Computed values

[r²SCAN+SOC] Zr3Ti2NbN6 (space group P3m1): average DOS within approximately ±0.4 eV of the Fermi level = 0.382 states/eV per atom
[r2SCAN meta-GGA] LaSc2Al3N6 (space group P3m1), on the lattice of YSc2Al3N6: average DOS within approximately ±0.4 eV of the Fermi level = 0.133 states/eV per atom
[HSE06 hybrid DFT] YNi4Sn (space group Cmmm): average DOS within approximately ±0.4 eV of the Fermi level = 0.507 states/eV per atom
[rMGGAC] Fe6AlGaSi4 (space group I4/mmm), -1.5% uniaxial strain along [001]: average DOS within approximately ±0.4 eV of the Fermi level = 0.530 states/eV per atom
[SOGGA] Zr2Co2Zn (space group C2/m): average DOS within approximately ±0.4 eV of the Fermi level = 0.892 states/eV per atom
[TM] PdAl2 (space group Fm-3m): average DOS within approximately ±0.4 eV of the Fermi level = 0.410 states/eV per atom
[HSE06 hybrid DFT] HfScAu8Zn2 (space group P-1), at 4.5 GPa: average DOS within approximately ±0.4 eV of the Fermi level = 0.276 states/eV per atom
[r²SCAN+SOC] La2Au (space group Pnnm), on the lattice of La2Ir: average DOS within approximately ±0.4 eV of the Fermi level = 1.391 states/eV per atom
[r2SCAN meta-GGA] La2PdZn2 (space group C2/m): average DOS within approximately ±0.4 eV of the Fermi level = 0.633 states/eV per atom, highest Γ-point phonon frequency of the simulation cell = 245.1 cm-1
[r2SCAN meta-GGA] TiTaCN (space group P31m), on the lattice of VTaCN: average DOS within approximately ±0.4 eV of the Fermi level = 0.380 states/eV per atom
[r²SCAN+D4] Mg2CuAgSb2 (space group P-4m2): average DOS within approximately ±0.4 eV of the Fermi level = 0.102 states/eV per atom
[DFT-LDA] FePt (space group Fddd): average DOS within approximately ±0.4 eV of the Fermi level = 1.099 states/eV per atom, spin polarisation near the Fermi level = -40.23 %, max. atomic spin moment ms = 2.783 Bohr magnetons; vs measured: FePt (CuAuI type, P4/mmm): ordered moment = 2.8 μB (for Fe, 300 K, atomically ordered)
[DFT-LDA] V3Si2Ge4 (space group C2): average DOS within approximately ±0.4 eV of the Fermi level = 0.506 states/eV per atom
[GGA-PBEsol] La2CuZnN (space group P4/mmm): average DOS within approximately ±0.4 eV of the Fermi level = 0.622 states/eV per atom, Voigt–Reuss–Hill shear modulus = 45.70 GPa, modulus of elasticity (Hill average) = 116.8 GPa, C11 = 158.8 GPa, C12 = 41.73 GPa, C13 = 54.72 GPa
[AM05] Pd6Au2Mg3Cd (space group I4mm), on the lattice of Pd6Au2Zn3Cd: average DOS within approximately ±0.4 eV of the Fermi level = 0.244 states/eV per atom
[r²SCAN+rVV10] CoGe2 (space group Cmce): average DOS within approximately ±0.4 eV of the Fermi level = 0.381 states/eV per atom
[r2SCAN meta-GGA] TaVMn2 (space group Cmmm): average DOS within approximately ±0.4 eV of the Fermi level = 0.337 states/eV per atom, highest Γ-point phonon frequency of the simulation cell = 350.8 cm-1
[HISS] Nb2Ni4Al3Ge3 (space group I4/mmm), at 10 GPa: average DOS within approximately ±0.4 eV of the Fermi level = 0.183 states/eV per atom
[HSE06 hybrid DFT] Fe3Pt2Ni (space group P4/mmm) (remark: doubtful: the cells may be in different spin or electronic states, so their differences needn't come from the stated change): average DOS within approximately ±0.4 eV of the Fermi level = 0.308 states/eV per atom, spin polarisation near the Fermi level = -37.40 %, max. atomic spin moment ms = 3.522 Bohr magnetons
[GGA-PBEsol] W8SiGe3 (space group P422): average DOS within approximately ±0.4 eV of the Fermi level = 0.647 states/eV per atom, Voigt–Reuss–Hill shear modulus = 96.28 GPa, modulus of elasticity (Hill average) = 258.5 GPa, C11 = 373.0 GPa, C12 = 257.4 GPa, C13 = 202.1 GPa
[HSE06 hybrid DFT] ScMnAu4 (space group P4/mmm): average DOS within approximately ±0.4 eV of the Fermi level = 0.291 states/eV per atom, spin polarisation near the Fermi level = 0.87 %, max. atomic spin moment ms = 4.461 Bohr magnetons
[r²SCAN+rVV10] Ba2Au4AlGaGe2 (space group C222): average DOS within approximately ±0.4 eV of the Fermi level = 0.426 states/eV per atom, enthalpy of mixing ΔH_mix from the I-4m2 end members BaAu2GaGe and BaAu2AlGe = -0.877 meV atom⁻¹
[r2SCAN meta-GGA] Ta3MoW2B6 (space group C2): average DOS within approximately ±0.4 eV of the Fermi level = 0.321 states/eV per atom, highest Γ-point phonon frequency of the simulation cell = 686.8 cm-1, enthalpy of mixing ΔH_mix from the Amm2 end members TaMoB2 and TaWB2 = -1.580 meV atom⁻¹
[WC] TiTa2Nb3N6 (space group P3m1): average DOS within approximately ±0.4 eV of the Fermi level = 0.306 states/eV per atom
[HSE06 hybrid DFT] Ba4Zn3AgGe4 (space group I-42m): average DOS within approximately ±0.4 eV of the Fermi level = 0.289 states/eV per atom
[mTASK] PdAgC4N4 (space group Cmcm): average DOS within approximately ±0.4 eV of the Fermi level = 0.258 states/eV per atom
[vdW-DF-cx] Ba3Sn2S7 (space group I4/mmm): average DOS within approximately ±0.4 eV of the Fermi level = 0.347 states/eV per atom
[optB86b-vdW] Cu4Ni2Sn3Sb3 (space group R32): average DOS within approximately ±0.4 eV of the Fermi level = 0.416 states/eV per atom, enthalpy of mixing ΔH_mix from the P-6m2 end members Ni2SnSb and Cu2SnSb = 4.954 meV atom⁻¹
[GGA-PBEsol] Au2Na5Ag (space group P-4m2): average DOS within approximately ±0.4 eV of the Fermi level = 0.282 states/eV per atom, Voigt–Reuss–Hill shear modulus = 9.99 GPa, modulus of elasticity (Hill average) = 26.84 GPa, highest Γ-point phonon frequency of the simulation cell = 207.2 cm-1, Poisson's ratio from the Hill-averaged bulk and shear moduli = 0.344, longitudinal wave velocity of the polycrystalline aggregate = 2.656 km/s
[GGA-PBEsol] CaPt3Al2 (space group P6/mmm): average DOS within approximately ±0.4 eV of the Fermi level = 0.300 states/eV per atom, Voigt–Reuss–Hill shear modulus = 80.82 GPa, modulus of elasticity (Hill average) = 205.0 GPa, C11 = 251.5 GPa, C12 = 73.03 GPa, C13 = 97.73 GPa
[rVV10] Ti3WSSe7 (space group Pm): average DOS within approximately ±0.4 eV of the Fermi level = 0.562 states/eV per atom
[r2SCAN meta-GGA] ordered Ni5Sn0.5Si0.5 (space group C2/m): average DOS within approximately ±0.4 eV of the Fermi level = 0.872 states/eV per atom, spin polarisation near the Fermi level = -49.82 %, highest Γ-point phonon frequency of the simulation cell = 314.0 cm-1, max. atomic spin moment ms = 0.510 Bohr magnetons, enthalpy of mixing ΔH_mix from the Cmmm end members Ni5Sn and Ni5Si = 25.02 meV atom⁻¹